Calculated properties

At the AM05 level, the (100) facet of GeNi₂Si (space group Pmn2₁, no. 31) (6.8 Å film) shows a density of states within about 0.2 eV of the Fermi level of 0.446 states/eV per atom.
According to DFT-LDA, the (001) facet of Ba₂O₃Zn (space group C2/c, no. 15) (18.7 Å film) has a computed smallest direct gap of 2.572 eV.